First-principles data

| Compound | Case | Method | Remark | min. d(Co–Pd), adsorbate Co to surface Pd [Å] |
|---|---|---|---|---|
| CoCp2 adsorbed on bare Pd(111) | coverage 0.95 × 10¹⁴ cm⁻², molecular state | vdW-DF2 | partly dissociated, with a bond stretched by over 18% | 2.50 |